Calculated properties

| Compound | Case | Method | Remark | Reaction energy (from the free gas and the empty glass, negative if favourable) [eV] |
|---|---|---|---|---|
| amorphous ZrO2 | reaction Zr-O + H2O → Zr-OH + H-O of one molecule with one Zr-O bond, lowest found in a search over such bonds | PBE0-D3(BJ) on r2SCAN+rVV10 geometries | the same calculation in r2SCAN+rVV10 missed its lab check on reaction energies; a learned potential made the glass; the search is unsure in glasses with a metal; the attacked bond doesn't fully break | -1.09 |